Computed values

initially adsorbate-free Ru(0001) slab with O added at an areal density of 7.9 nm⁻², recoil ejection of O from the surface, kick along the outward normal to the O atom, which has 3 O-Ru bonds to the surface and is outermost, 0.76 nm² cell at 0 K / DFT-r2SCAN / mean d_O-Ru to the surface prior to the kick: 1.99 Å / Bader charge on the kicked O atom before the kick: -0.79 e / mean partial charge from Bader analysis on the ruthenium attached to it before momentum transfer: 0.40 e